| Compound | Space group | Case | Functional | Remark | Result |
|---|---|---|---|---|---|
| one antimony atom incorporated on the tantalum sublattice of TaSi₂ at 4.2 Å below the silicon-terminated (101̄2) face | - | - | rev-vdW-DF2 | metastable, as a structure with a displaced host atom lies lower | z(Sb) − z(top atoms of clean surface) -3.89 angstrom; shift of Sb from its lattice site 0.44 angstrom; d_min(Sb–Si) 2.69 angstrom; d_min(Sb–Ta) 2.90 angstrom; atoms-in-molecules (AIM) charge of antimony 0.07 e; maximal displacement magnitude among host atoms 0.48 angstrom |
| gas-phase dissociative ionization e⁻ + SiEt(NMe2)3 → Si(NMe2)3⁺ + C2H5 + 2 e⁻ | - | - | ωB97M-V//ωB97X-D3(BJ) | not checked against measurements | reaction threshold energy from thermochemistry at 0 K 8.62 eV |
| gaseous TaH | - | - | ωB97M(2)//PBE0-D3(BJ) | spin-orbit coupling is treated only roughly; a ground state's spin is unsure | energy of the quintet relative to the triplet 3.1 kJ/mol; ΔE(BS singlet − triplet) 33.4 kJ mol⁻¹ |
| second transition state in the aqueous cleavage of the Si-Si bond of SiH(SiH3)2-SiH3 (a cluster model of silicon) by water (helped by H3PO4) | - | 3 further explicit waters, etchant at 1 mol/L, associative path; at this point: Si-Si breaks and H transfer | ωB97M-V/SMD//B3LYP-D4 | - | Wiberg bond index of the Si–Si bond to the leaving group 0.11; intrinsic atomic orbital partial charge on the central silicon atom 0.60 e; charge of the departing Si atom in the intrinsic atomic orbital basis -0.16 e |
| GeH₄ adsorbed on the clean Co(0001) surface | - | coverage 1.19 per nm², reacted: split into GeH (on Co) and 3 × H (on Co), 3 Ge-H bonds opened | rev-vdW-DF2 | the same calculation in r2SCAN+rVV10 missed its lab check | reactive adsorption energy E_ads vs. gas-phase adsorbate (more negative = stronger binding) -2.84 eV |
| gaseous ZnMe2(PH3) | - | - | PBE0-D3(BJ) | - | Zn-C bond length (central atom to ligand) 1.938 angstrom; Zn-P bond length (central atom to ligand) 3.104 angstrom; q_IAO of the central Zn 1.19 e; QTAIM charge on the central Zn 0.82 e |
| the gas-phase reaction cyclo[C(CHCH3)CHCHCHCH] → cyclo[C(CHCH2)CHCHCHCH] + H | - | - | optB88-vdW//PBE0-D3(BJ) | - | ΔH_rxn at 298 K 324.6 kJ mol⁻¹ |
| gaseous Rh(MeCp)(C4H6) | - | C4H6: butadiene | PBE0-D3(BJ) | - | shortest centre–ligand Rh–C bond length 2.092 angstrom; longest rhodium-carbon distance from centre to ligand 2.255 angstrom; q_IAO of the central Rh 0.71 e; QTAIM charge on the central Rh 0.49 e |
| isolated Mg⁰–Sc⁰ atom pair | - | lowest electronic state found | scalar-relativistic r2SCAN | - | E(next) − E(lowest) for the electron configurations found at R = 2.2 Å 0.52 eV; E(next) − E(lowest) for the electron configurations found at R = 2.4 Å 0.35 eV; E(next) − E(lowest) for the electron configurations found at R = 2.6 Å 0.21 eV; E(next) − E(lowest) for the electron configurations found at R = 2.8 Å 0.12 eV |
| isolated Ar⁰–Te⁰ atom pair | - | lowest electronic state found, relative to the separate atoms | scalar-relativistic Hartree-Fock | not checked against measurements | energy relative to the separated atoms at R = 0.25 Å 9732.0 eV; energy relative to the separated atoms at R = 0.3 Å 6464.4 eV; energy relative to the separated atoms at R = 0.35 Å 4367.1 eV; energy relative to the separated atoms at R = 0.4 Å 3073.3 eV; energy relative to the separated atoms at R = 0.45 Å 2240.8 eV; energy relative to the separated atoms at R = 0.5 Å 1685.9 eV |
| Si(111) whose top-layer Si atoms each carry one H | - | etch step (*Si)3SiH + H2O(g) → (*Si)2SiH(OH) + *SiH (H2O breaking the Si-Si back bond), 1.15 nm² cell | HSE06-D3(BJ)//r2SCAN+rVV10 | r2SCAN+rVV10 missed its lab check on barriers | activation barrier relative to the adsorbed state 1.86 eV; apparent activation barrier relative to the separated reactants 1.75 eV; Eb,rev 1.53 eV; largest cumulative energy rise between any state and a later one on the reaction pathway 1.86 eV |
| 3C-CSi | No. 216 | arsenic atom occupying a silicon lattice site (As_Si), charge +1, no free-carrier scattering, 1e20 defects/cm³ | PBEsol (partly with r2SCAN force constants) + T-matrix and Boltzmann transport | the same calculation in r2SCAN missed its lab check on dopants that give free carriers; may not be converged in the phonon mesh | LTC at 300 K with the defect modelled solely by its mass difference ΔM 245 W/m·K |
| gaseous Co(SiCl3)(CO)3⁻ | - | doublet, anion of: tricarbonyl(trichlorosilyl)cobalt | ωB97X-D3(BJ) | - | r(Co-Si) 2.209 angstrom; center–ligand internuclear distance R(Co–C) 1.781 angstrom; angle between two Co–C bonds 120 deg; carbon–cobalt–silicon angle 93 deg |
| Si2N2O | Cmc21 | interstitial In, in the lowest form on its migration path | HSE06 hybrid DFT | not checked against measurements | algebraically smallest eigenvalue of Pij, the elastic dipole tensor, in the +1 charge state with EF at the valence-band edge (positive if the crystal expands) 7.5 eV; middle eigenvalue of the elastic dipole tensor, charge state +1, EF at the valence band maximum (positive for lattice expansion) 9.1 eV; largest principal value of the elastic dipole tensor in charge state +1 with the Fermi level at the VBM (positive for lattice expansion) 14.3 eV |
| amorphous InZnO_x (In/Zn = 1/1) | - | O atom (bonded to 2 In and 2 Zn; 3.39 Å from the defect) at an O vacancy (charge 0; the missing O was bonded to 3 In; nearest metals In at 1.8 Å, In at 1.9 Å, In at 2.7 Å, Zn at 3.0 Å and Zn at 3.3 Å) | HSE06 on r2SCAN geometries | such values missed their lab check; a learned potential made the glass | electric quadrupole coupling constant C_Q of the O-17 nucleus -2.91 MHz |
| wurtzite AlN with Lu on 16.7% of the cation sites | - | (0001) film at 0% biaxial strain, one quasi-random Al40Lu8N48 cell, uniform polarization reversal through the layered hexagonal structure | HSE06 on r2SCAN+rVV10 geometries | not checked against measurements | energy barrier to polarisation reversal, ΔEb 387.4 meV per formula unit |
| methylated a-SiO₂ (SiOCH model) with 2.8 Si-CH₃ and 1.4 OH per nm² | - | tricarbonyl(1,3-cyclohexadiene)ruthenium adsorbed, 1.45 nm² cell, gas at 10 Pa | transition-state theory on r2SCAN+rVV10 | not checked against measurements; one patch of a glass that a learned potential made; the slab may have a lower form | log10 of the equilibrium fractional coverage of the molecular (non-dissociated) precursor state at 250 °C, ignoring its reactions -8.6 |
| InGaZnO4 (R3m) with Al on 11.1% of the Zn sites (1.4×10²¹ cm⁻³) | - | crystal with Ga and Zn in separate layers, periodic array of neutral dopants, at the undoped r2SCAN lattice, no spin-orbit coupling | LAK on r2SCAN geometries | not checked against measurements | calculated Eg (undoped host) 1.981 eV |
| OH-terminated amorphous Al₂O₃ (7.2 OH nm⁻²) | - | H2O adsorbed on a full inhibitor layer of (dimethylamino)trimethylsilane (bound by SiMe3(NMe2) + H* → SiC3H9* + C2H7N; 2.7 per nm²), 1.11 nm² cell | HSE06-D3(BJ)//r2SCAN+rVV10 | r2SCAN+rVV10 missed its lab check on layers' densities and losses; one patch of a glass that a learned potential made; the slab has a lower form | molecular E_ads, negative for exothermic adsorption -0.75 eV |
| single Mn atom on freestanding pristine monolayer 1H-TaS₂ | - | - | RPBE on rev-vdW-DF2 geometries | not checked against measurements; assumes that the spin changes freely | permeation barrier across the sheet, referenced to the landing site 3.31 eV |
| the reaction CH2OH* → HCHO* + H* on Ni(111) | - | - | rev-vdW-DF2 | not checked against measurements | ΔE_rxn (species adsorbed separately) -0.41 eV |
| gas-phase ion-pair formation e⁻ + B(vinyl)Cl2 → BCl2⁺ + C2H3⁻ + e⁻ | - | - | PBE0-D3(BJ)//ωB97X-D3(BJ) | not checked against measurements | reaction threshold energy from thermochemistry at 0 K 11.78 eV |
| otherwise hydrogen-covered germanium (110) face | - | band of the scissor of AsH2 bonded to Ge (one mode per cell) at the reacting site after the step AsH3(g) → AsH2* + H* (at two bonded surface atoms (bare Ge and bare Ge)), 1.4 nm² cell | DFT (PBEsol) | the product may have lower forms | wave number (harmonic) 916 cm-1 |
| rutile-structured TiO₂ | - | (110) film clamped to the lattice of WO2, space group Imma, the ideal rutile cell's axes a ≤ b | DFT-LDA | not checked against measurements | cell length a 4.729 angstrom; unit cell parameter b 4.729 angstrom; c 2.755 angstrom; V/Z 30.75 Å3; maximum absolute deviation of the lattice angles α, β, γ from 90° 3.2 deg |